Formula	Space group	Case	Method	Nv*K* (p-type, 10¹⁹ cm⁻³, 300 K)	Peak thermoelectric power factor (PF) for holes at 300 K with a constant relaxation time of 10 fs [μW/(cm K²)]	Doping-optimized p-type power factor along the most favorable axis at 300 K for a 10 fs scattering time [μW/(cm K²)]	p-type power factor anisotropy at 300 K (best-axis peak over worst-axis value at the same doping)
tetragonal Li3S4Sb	I-42m	temperature: 300, doping: 19	r2SCAN	8.4	43.0	49.3	1.2